{"formula": "(V_N + 2F) defect near the interface of SiO2 on the polar surfaces of GaN", "case": "Ga-face GaN(0001)/SiO2, interface no. 1, 1.3 Å on the GaN side", "xc": "TASK", "remark": "one site in one model; the same calculation in HSE06 missed its lab check", "trap energy E_T − E_V for the +1/-1 transition, with respect to the GaN valence band [eV]": 2.26}